Calculated properties

## RuRh3Al4 (P4/mmm)
PET-OMAD-S (machine-learned potential) results
bulk modulus: 193 GPa